Computed values

- a-InGaZnO4 cooled at a rate of 3 × 10¹² K/s, nearest metal to an H on metal at an O vacancy holding one H (charge +1): HSE06 ΔSCF on r2SCAN geometries (remark: not checked against measurements; a learned potential made the glass; most sites include a lasting rearrangement of the glass) 1-sigma scatter of the Ga 2p core-electron binding energy shift (ΔCEBE) across 9 sites where the atom concerned is gallium 0.22 eV